Computed values

DFT-PBEsol run on Sn5Si6 [C2/c, monoclinic], at 4 GPa finished: maximum first-shell bond length around tin = 3.245 Å, ΔV/V = -5.391 %
DFT-PBEsol run on LaYAl2O6 [I-42m], -0.5% biaxial strain in the (001) plane finished: calculated energy band gap = 3.56 eV